Computed values

We ran r2SCAN on TiV₂C₃ [C2/m, No. 12] and found that its incompressibility is 302 GPa.